DFT results

According to DFT (PBEsol), CuAl3As2Se2 (space group No. 115) has a wavenumber of the lowest-lying optical phonon at the Brillouin zone centre (negative if imaginary) of 56.23 cm^-1. According to DFT (PBEsol), MgZnSeS (space group No. 1) ((001) in-plane biaxial strain of -2.4%) has a wavenumber of the lowest-lying optical phonon at the Brillouin zone centre (negative if imaginary) of 44.61 cm^-1, a relative permittivity ε_r (electronic contribution, averaged over directions) of 5.930 and a long-wavelength index of refraction (isotropic average) of 2.435. According to DFT (r2SCAN), IrAsTe (space group Pca21) has a calculated E_gap of 1.0 eV. According to hybrid DFT (HSE06), YScIn2N4 (space group No. 160) (uniaxial ε_[0001] = -3%, ε_⊥ = 0) has a calculated minimum direct band gap of 2.692 eV.